Simulation summary

## post-perovskite magnesium metagermanate
HSE06+BSE results
refractive index at 589 nm including excitonic effects: 1.927
experiment: MgGeO3 (phase not stated): refractive index 1.755 (at 589 nm, middle principal value)

## post-perovskite calcium stannate
HSE06+BSE results
refractive index at 589 nm including excitonic effects: 2.031

## BaAt2 in P-3m1
HSE06+BSE results
refractive index at 589 nm including excitonic effects: 2.253